DFT results

## SiO2(101) (α-cristobalite, single SiOH: 4.9 nm⁻²), C atom (in C4H12NOSi; bonded to 3 H and Si) of the adsorbed product of the step O-SiMe2(NMe2)* + N2O → O-SiMe(NMe2)(OMe)* + N2 (earlier: SiMe2(NMe2)2 binds at O-H and loses NMe2 as HNMe2), coverage 0.61 per nm²
r²SCAN+rVV10 results
remark: the product may have lower forms
bond length C-H: 1.09 Å
bond length C-Si: 1.85 Å
height above the adsorbate-free surface's top heavy atom: 2.8 Å